Computed values

formula	case	method	energy relative to the unstrained structure [meV/atom]	axial stress under uniaxial loading (tensile positive) [GPa]
ZnTe	uniaxial strain ε = -0.8% along [111]	PBEsol+D3(BJ)	0.471	-0.678